We ran r2SCAN on orthorhombic PtAsS [Pca21, orthorhombic] and found that its absorption cross section per particle volume (C_abs/V) for a small sphere immersed in water, 400 to 700 nm is 11 μm²/μm³ and its absorption cross section per particle volume (C_abs/V) for a small sphere immersed in water, 700 to 1350 nm is 9.2 μm²/μm³.